[r2SCAN] amorphous InGaZnO_x (In/Ga/Zn molar ratio 2/1/1), O atom (bonded to 3 In and 1 Zn at 2.00 to 2.40 Å), pristine, quenched model 1 (remark: such values missed their lab check; a learned potential made the glass): ¹⁷O C_Q = 3.84 MHz, EFG asymmetry parameter η = 0.26